First-principles data

We ran PBEsol on zinc-blende BAs and found that its formation energy from the elements is -0.03 eV/atom. We ran PBEsol on a Tl-for-In substitution (Tl_{In}) (site 2 of 2) in In2YCsCl6 [R3, #146] (1/6 substitution) and found that its lattice constant a is 7.775 Å, its c lattice constant is 19.81 Å, its mean dopant–neighbour distance over the 6 closest atoms is 3.141 Å and its relative change in volume per atom is 0.430 %. When the (10-10) surface of La2Zn6Ge3 [P-62m] (13.2 Å film) is calculated with r²SCAN, the surface energy σ is 1.11 J/m². When a Li-for-Pd substitution (Li_{Pd}) (site 1 of 3) in ZnPd8Mg2 [P4/mmm, #123] (1/32 substitution) is calculated with PBEsol, the substitution energy E_sub is -0.35 eV. When ordered Bi3Te1.5S2.5 [Cm, #8] is calculated with LDA (remark: doubtful: it includes the strain energy of another functional's geometry), the E_mix (ref. Bi3Te4 and Bi3S4, both R-3m) is 20.08 meV/atom. We ran PBEsol on Ni6Pt2Co3FeV4 [C2, #5] and found that its mass density is 10.54 g cm⁻³, its average nearest-neighbor distance ⟨d_NN⟩ is 2.490 Å, its lattice constant a is 5.035 Å, its b-axis length is 14.65 Å, its c lattice constant is 5.035 Å and its β (conventional cell) is 90.03 deg. We ran HSE06 on the (100) surface of CsCo2P2 [I4/mmm] (3.6 Å film) and found that its computed band gap E_g is 0.00 eV. We ran PBEsol on a Zn-for-In substitution (Zn_{In}) (site 2 of 2) in In2ScRbCl6 [R3, #146] (1/6 substitution) (remark: doubtful: the moment doesn't fit the electron count, so bands are partly filled on this k-mesh) and found that its total spin moment m_s of the cell is 0.778 μB and its maximum local spin moment is 0.244 μB. We ran r²SCAN+rVV10 on a neutral Ti vacancy (site 1 of 2) in Ti4AlSiC2 [P-6m2] (32-atom cell, from the pure elements) and found that its defect formation enthalpy ΔH_f is 5.40 eV. We ran HSE06 on the (110) surface of Sc2In3 [P4/m] (10.0 Å film) and found that its electron work function is 3.44 eV. When Sb6S4Te5 [C2/m, #12] is calculated with HSE06+D3, the lattice constant a is 21.17 Å, the b-axis length is 4.094 Å, the c lattice constant is 10.29 Å, the mass density is 5.712 g cm⁻³, the average nearest-neighbor distance ⟨d_NN⟩ is 2.752 Å and the β (conventional cell) is 102.5 deg. When a N-for-C substitution (N_{C}) (site 5 of 5) in SiC [P3m1, #156] (1/20 substitution) is calculated with r²SCAN, the substitution energy E_sub is 0.21 eV. We ran PBEsol on a (100) film of Y2NBi (about 11 Å thick (on the ordered crystal's own axes), with Lu for the outermost Y) and found that its electron work function is 3.44 eV. We ran r²SCAN on a (11-20) slab of AlRuZr4C2 [P-6m2, #187] (4.9 Å thick film) and found that its computed band gap E_g is 0.00 eV. When the (110) surface of Fe4CoGa [P4/mmm] (8.1 Å film) is calculated with HSE06, the electron work function is 4.63 eV. When a neutral Ge vacancy (V_{Ge}) in Pt4ThGe12 [Im-3, #204] (34-atom supercell, elemental reference states) is calculated with PBEsol, the defect formation enthalpy ΔH_f is 2.04 eV. We ran SevenNet-l3i5 (machine-learned potential) on AgAu4 [C2/m, #12] (remark: doubtful) and found that its V/N is 18.1 Å3/atom. When substitutional Lu (Lu_{Sn}) in alpha-Sn (12.5% Lu-doped) is calculated with PBEsol, the N(E) within ~0.4 eV of E_F is 0.662 states/eV per atom. We ran BEEF-vdW on Ca6PdBi2 [P-62m] (remark: doubtful: it includes the strain energy of another functional's geometry) and found that its formation energy from the elements is -0.63 eV/atom. When MnPd4Cu3Ni [Fmm2] is calculated with HSE06 (remark: doubtful: it includes the strain energy of another functional's geometry), the formation energy from the elements is -0.27 eV/atom. We ran LDA on a (100) slab of NiIr2Fe [I-4m2, #119] (7.3 Å thick film) and found that its magnetization M is 0.81 Bohr magnetons per atom. We ran PBEsol+D3(BJ) on a Si-for-B substitution (Si_{B}) in Li2B2S5 [Cmcm, #63] (1/8 substitution) (remark: doubtful) and found that its computed widest gap in the density of states around E_F is 1.059 eV. When a (0001) slab of Sc2Te3 [R-3c, #167] (13.2 Å thick film) is calculated with r²SCAN, the surface energy σ is 0.04 J/m². We ran MS1 on a (100) slab of ordered Ga0.5Al0.5Sb [Pmn21, #31] (17.3 Å thick film) and found that its ionization potential is 4.78 eV. When the (110) surface of Au5Cu3 [P4/mmm] (10.0 Å film) is calculated with r²SCAN+SOC, the electron work function is 4.91 eV. When a neutral N vacancy (V_{N}) (next to 3 In and 1 Sc) in AlInScN3 [P3m1, #156] (48-atom supercell, elemental reference states) is calculated with MACE-MPA-0 (machine-learned potential), the defect formation enthalpy ΔH_f is 1.04 eV. We ran PBEsol on a neutral N vacancy (Vac_{N}) in VZn2AcN4 [I-42m, #121] (simulation box of 32 atoms) (remark: doubtful) and found that its total spin moment m_s of the cell is 0.402 μB and its maximum local spin moment is 0.067 μB. When a (11-20) slab of Ga2Au2ScY [P-3m1, #164] (4.4 Å thick film) is calculated with PBEsol, the surface energy σ is 1.47 J/m². We ran HSE06 on a neutral Nb vacancy in LiSc2NbO6 [R3] (40-atom cell) and found that its average outward movement of the atoms coordinating the defect site is 0.302 Å and its maximum host-atom displacement is 0.473 Å. When InY4S2 [P21/m, #11] is calculated with HISS, the N(E) within ~0.4 eV of E_F is 0.479 states/eV per atom. When a (10-10) slab of ordered CaCu2Si0.5Ge0.5 [P-3m1, #164] (10.6 Å thick film) is calculated with HSE06, the electron work function is 3.42 eV. We ran r²SCAN on the (11-20) surface of TiSiC2 [P3m1] (6.5 Å film) and found that its electron affinity is 3.28 eV.